Simulation summary

Compound  Symmetry  System  Theory  Remark  Result
SnSi5C6  P3m1, no. 156  +4.5% uniaxial strain parallel to [0001]  DFT (PBEsol)  -  energy relative to the unstrained cell 32.08 meV/atom; uniaxial stress, positive in tension 19.83 GPa
Ba2SrTi3O9  Cmmm, no. 65  under an applied pressure of 8 GPa  PBE+U  -  mean electron mass 0.63 m_e
TlI  -  two-dimensional crystal  DFT (PBE)  -  lattice constant a 5.008 Å; mean distance to the nearest neighbour 3.339 Å; height between the outermost atoms 3.346 Å; shortest distance from Tl to its first shell of neighbours 3.339 Å; longest distance from Tl to its first shell of neighbours 3.541 Å
HAlO2  Pa-3  +1.6% uniaxial strain along [001]  SCAN  -  mean electron mass 0.38 m_e
NaInO2  R-3m, no. 166  -  DFT (PBEsol)  -  volume 12.4 Å³/atom
HfSiC2  R3m, no. 160  +1% uniaxial strain parallel to [1-100]  DFT (PBE)  without LO-TO splitting  top optical phonon 763 cm-1
SnNbMoSe6  P3m1, no. 156  under an applied pressure of 2 GPa  rev-vdW-DF2  -  lattice constant a 3.543 Å; lattice constant c 17.88 Å; density 6.676 g/cm³; mean distance to the nearest neighbour 2.620 Å; shortest distance from Sn to its first shell of neighbours 2.659 Å; longest distance from Sn to its first shell of neighbours 2.664 Å
DyTaO4  P2/c  -  r²SCANh  not the ground state  net moment 0.83 μB/atom
ε-TiH2  -  -  RPBE  doubtful: it includes the strain energy of another functional's geometry  energy relative to the fluorite structure -1.91 meV/atom
ScTaO4  Pc  +2% biaxial strain in the (010) plane  r2SCAN meta-GGA  -  longest distance from Sc to its first shell of neighbours 2.331 Å; strain normal to the (010) plane -1.418 %
Mo2Si3C5  P3m1, no. 156  -  DFT-LDA  doubtful: it includes the strain energy of another functional's geometry  energy of formation 0.18 eV/atom
NbTi2C2Si  P-6m2, no. 187  -  r2SCAN meta-GGA  -  energy of formation -0.87 eV/atom
CdMnTi2O6  R3, no. 146  -  r2SCAN meta-GGA  doubtful: it includes the strain energy of another functional's geometry  energy of formation -2.70 eV/atom
CaBSnN  P4/nmm, no. 129  -  DFT (PBEsol)  -  volume 17.2 Å³/atom
CoSn  P6_3/mmc, no. 194  -  DFT (PBE)  without LO-TO splitting  top optical phonon 210 cm-1
V3MoO6  R3, no. 146  (0001) biaxial strain, ε = +2.4%  SCAN  -  net moment 0.61 μB/atom